## NbN (niobium nitride) (Fm-3m), uniaxial strain ⊥ (111), zero transverse strain
DFT-r2SCAN results
remark: in r2SCAN the structure is unstable, or nearly so, even before it's strained
bond distance r_Nb–N (bond with the largest elongation, ε_tensile = 0%): 2.206 angstrom
bond distance r_Nb–N (bond with the largest elongation, ε_tensile = 1.2%): 2.214 angstrom
bond distance r_Nb–N (bond with the largest elongation, ε_tensile = 3%): 2.228 angstrom
bond distance r_Nb–N (bond with the largest elongation, ε_tensile = 6%): 2.251 angstrom
bond distance r_Nb–N (bond with the largest elongation, ε_tensile = 9%): 2.274 angstrom
bond distance r_Nb–N (bond with the largest elongation, ε_tensile = 12%): 2.297 angstrom